Computed values

compound; space group; case; functional; remark; result; experiment
Au3Mg2Ni; R-3m, no. 166; -; optB88-vdW; without LO-TO splitting; highest-frequency Γ mode without LO–TO splitting 288 cm^-1; -
Ca2HgZnTe4; R3m; -; r2SCAN+D4; doubtful; "mean electronic dielectric constant ε_∞ 6.582; directionally averaged long-wavelength refractive index 2.566"; -
AgGa2PTe2; I-4m2, no. 119; -; PBE0+SOC; -; computed band gap E_g 1.4 eV; -
ordered In0.5Ga0.5YN2; R3m, no. 160; uniaxial [11-20] strain of +1.2%; DFT-r2SCAN; -; "total energy per atom referenced to zero strain 0.858 meV atom⁻¹; uniaxial stress (tension positive) 1.420 GPa"; -
Cu2HgS3SnTe; Cm, no. 8; -; DFT-HSE06; -; enthalpy of formation -0.4 eV per atom; -
Ti5Ir; Cmmm; -; DFT-PBEsol; -; "longitudinal wave velocity of the polycrystalline aggregate 5.375 km s⁻¹; S-wave velocity of the polycrystalline material 2.673 km s⁻¹; Debye temperature derived from elastic moduli 356.7 K"; -
W2IrPt; Pmm2; -; DFT-PBEsol; -; electron-phonon resistivity at 300 K 12 uOhm cm; -
Ni2ReTi3; P4/mmm, no. 123; uniaxial [100] strain of -3%; r2SCAN+rVV10; doubtful; total energy per atom referenced to zero strain 7.779 meV atom⁻¹; -
CoAgCu3; R3m; -; vdW-DF-C09; -; computed band gap E_g 0.0 eV; -
BaYZn4; C2/m, no. 12; -; DFT-r2SCAN; -; density of electronic states g(E) within roughly 0.4 eV on either side of the Fermi level 0.660 states/eV per atom; -
monoclinic nickel diphosphide; -; -1.5% isotropic strain within the (010) plane; M06-SX; -; computed band gap E_g 1.2 eV; unstrained NiP2 (C2/c): optical gap 0.73 eV (300 K, direct)
Co3Fe2Pd; P4mm, no. 99; -; BLYP; -; net spin moment 1.8 μB per atom; -
Sc4InGaN2; P-6m2; -; optB86b-vdW; -; enthalpy of formation -1.3 eV per atom; -
Cs4TlBr5; I4; -0.5% biaxial strain in the (001) plane; DFT-r2SCAN; -; computed band gap E_g 4.3 eV; -
CrAs2; C2/m; +3% uniaxial strain along [001]; OFR2; -; volume 15 A^3/atom; -
F6VZn; R-3m, no. 166; -; DFT-r2SCAN; -; volume 11 A^3/atom; -
IrNi; Pm-3m, no. 221; -; DFT-r2SCAN; -; volume 12 A^3/atom; -
B4MoTa2Zr; Pmm2, no. 25; -; DFT (LDA); -; density of electronic states g(E) within roughly 0.2 eV on either side of the Fermi level 0.218 states/eV per atom; -
ZrTi3Ta4Si4; Amm2; -; PET-OMAD-S (machine-learned potential); -; "Hill shear modulus 47.73 GPa; modulus of elasticity (Hill average) 129.8 GPa; highest Γ-point phonon frequency of the simulation cell 401.5 cm^-1; polycrystalline Poisson's ratio ν (Hill average) 0.360; longitudinal wave velocity of the polycrystalline aggregate 4.954 km s⁻¹; S-wave velocity of the polycrystalline material 2.317 km s⁻¹"; -
AlAu6Mo; P4/mmm, no. 123; -; EAM (force field); not the ground state; "elastic stiffness constant C44 40.28 GPa; polycrystalline Poisson's ratio ν (Hill average) 0.417; longitudinal wave velocity of the polycrystalline aggregate 3.327 km s⁻¹; S-wave velocity of the polycrystalline material 1.255 km s⁻¹; Debye temperature derived from elastic moduli 164.5 K"; -
ordered Mg0.5Cd0.5GeAs2; I-4, no. 82; -; DFT-HSE06; -; computed direct band gap 1.029 eV; -
Ba2BrN2; C2/c, no. 15; uniaxial [100] strain of -2.4%; HISS; -; volume 25 A^3/atom; -
O6PbSnTi2; I4mm, no. 107; -; DFT-r2SCAN; -; enthalpy of formation -2.5 eV per atom; -
Sn5Si2C; P3m1; -; DFT-HSE06; -; computed band gap E_g 0.0 eV; -